Simulation summary

When Nb4W5Mo in #123 is calculated with HSE, the electronic density of states near the Fermi level (within about 0.2 eV) is 0.442 states/eV per atom.

We ran GGA-PBEsol on the (10-10) surface of Sc6AgTe2 in #189 (13.5 Å thick film) and found that its electronic density of states near the Fermi level (within about 0.2 eV) is 1.302 states/eV per atom.